{"formula": "V_O filled by one H in low-density amorphous InGaZnO4 (mass density 4.75 g/cm³)", "case": "charge -1, H coordinated to Zn at 1.55 Å, nearest-neighbour O of H at 2.53 Å", "xc": "r2SCAN meta-GGA", "remark": "a learned potential made the glass; this method's wavenumbers just missed their lab check", "harmonic ν_max of H [1/cm]": 1824, "Bader charge of H [e]": -0.39}